DFT results

At the r2SCAN level, Fe₃Pt (space group Cmcm) shows a resistivity times mean free path along worst axis of 11.1 ×10⁻¹⁶ Ω m² and a spin polarisation of current of 68 %.
At the r2SCAN level, VRh₄Pt (space group Cmmm) shows a resistivity times mean free path along worst axis of 13.1 ×10⁻¹⁶ Ω m².
According to r2SCAN, Zr₅VSb₂ (space group I4/mcm) has a resistivity times mean free path along worst axis of 34.1 ×10⁻¹⁶ Ω m².
According to r2SCAN, Zr₄TiZn₃ (space group P4/mmm) has a resistivity times mean free path along worst axis of 36.9 ×10⁻¹⁶ Ω m².
According to r2SCAN, Mn₂FeGeC (space group C2/m) has a resistivity times mean free path along worst axis of 22.7 ×10⁻¹⁶ Ω m².
At the r2SCAN level, ScIrAl₅ (space group P4/mmm) shows a resistivity times mean free path along worst axis of 25.9 ×10⁻¹⁶ Ω m².
According to r2SCAN, Ca₂CrNi₃P₄ (space group P4̄m2) has a resistivity times mean free path along worst axis of 49.1 ×10⁻¹⁶ Ω m² and a spin polarisation of current of 11 %.
According to r2SCAN, YTiSb (space group I4/mmm) has a resistivity times mean free path along worst axis of 48.7 ×10⁻¹⁶ Ω m².
According to r2SCAN, TiV₅Mo₄ (space group P4/mmm) has a resistivity times mean free path along worst axis of 16.7 ×10⁻¹⁶ Ω m² and a spin polarisation of current of 13 %.
At the r2SCAN level, MoAl₂ (space group Cmcm) shows a resistivity times mean free path along worst axis of 46.6 ×10⁻¹⁶ Ω m².
At the r2SCAN level, Sc3Pd2Al3 (space group P-62m) shows a resistivity times mean free path along worst axis of 26.1 ×10⁻¹⁶ Ω m².
According to r2SCAN+rVV10, BaAu4SnSb2 (space group P4/mmm) has a resistivity times mean free path along worst axis of 28.0 ×10⁻¹⁶ Ω m².
At the r2SCAN level, TiV₂Rh₉ (space group P4/mmm) shows a resistivity times mean free path along worst axis of 11.2 ×10⁻¹⁶ Ω m².
At the r2SCAN level, HfTiGe (space group P6̄2m) shows a resistivity times mean free path along worst axis of 59.0 ×10⁻¹⁶ Ω m².
According to r2SCAN, TbMn₂ (space group Cmcm) has a resistivity times mean free path along worst axis of 31.3 ×10⁻¹⁶ Ω m² and a spin polarisation of current of 30 %.
At the r2SCAN level, La₈Ti (space group I4/mmm) shows a resistivity times mean free path along worst axis of 20.7 ×10⁻¹⁶ Ω m² and a spin polarisation of current of -10 %.